We ran r²SCAN+rVV10 on Bi/Ir site exchange in IrBi2 (space group P21/c, monoclinic) (charge: 0) and found that its E_f (close antisite pair) is 3.51 eV. We ran DFT (r2SCAN) on the (010) surface of Cd₂BiAg₃O₆ (space group C2/m) (terminated by Cd over AgO₂) and found that its direction-averaged surface stress (tensile positive) is 0.4 N/m. We ran hybrid DFT (HSE06) on the (010) surface of Sn₂P₂Se₆ (space group P2₁/c) (terminated by Se over half a plane of Se and Sn, from the bulk band edges) and found that its electron affinity χ is 4.07 eV. When the (011̄1) surface of La₂CF₂ (space group P3̄m1) (terminated by F over La, from the bulk band edges) is calculated with hybrid DFT (HSE06), the electron affinity χ is 1.96 eV.